Simulation summary

Al on Si's site near the interface of SiO2 on the polar faces of Al0.25Ga0.75N, 3.8 Å into the amorphous SiO2 from interface 2, the N face, (000-1), of Al0.25Ga0.75N against SiO2, at a site bonded to 4 O by TASK (remark: one site in one model; shallow levels aren't counted) -> charge state stable throughout the band gap of Al0.25Ga0.75N -1 e
an Al dangling bond (backed by three N) with Zn in place of the Al near the interface of Si3N4 on the polar faces of Al0.25Ga0.75N, 0.7 Å into the Al0.25Ga0.75N from interface 1, the metal face, (0001), of Al0.25Ga0.75N against Si3N4 by r²SCAN (remark: one site in one model; shallow levels aren't counted) -> charge state stable throughout the band gap of Al0.25Ga0.75N 0.00 e